Simulation summary

Calculations on tetragonal Co2PtNiN (P4/mmm, #123) (under an applied pressure of 10 GPa) with M06-SX yield a net magnetic moment μ of 0.92 μ_B/atom.
With DFT (PBEsol), we obtain for rhombohedral PtPd2Ni4 (R3m, #160) (alternating spin-up and spin-down (11-20) planes) a net magnetic moment μ of 0.00 μ_B/atom.
With r2SCAN meta-GGA, we obtain for tetragonal FeCoNi2 (I4/mmm, #139) (+2.4% equibiaxial strain in (001), other strain components zero) a net magnetic moment μ of 1.51 μ_B/atom.
Calculations on L10 FeAu with GAM yield a net magnetic moment μ of 1.57 μ_B/atom.
With DFT (PBEsol), we obtain for monoclinic MgAg2MnO4 (P2/m, #10) (-2.25% equibiaxial strain in (001), other strain components zero) a net magnetic moment μ of 0.38 μ_B/atom.
With r2SCAN meta-GGA, we obtain for hexagonal ZrNi2Cd3 (P6/mmm, #191) (lattice fixed to that of ZrNi2Zn3) a net magnetic moment μ of 0.00 μ_B/atom.
With DFT-LDA, we obtain for cubic PuTl3 (Pm-3m, #221) (under biaxial strain of +1.5% in the (111) plane) a net magnetic moment μ of 0.00 μ_B/atom.
With mBEEF, we obtain for ErAgTe2 (P-421m) (remark: doubtful: the run may have ended in a false, metastable or unconverged electronic or spin state) a net magnetic moment μ of 0.73 μ_B/atom.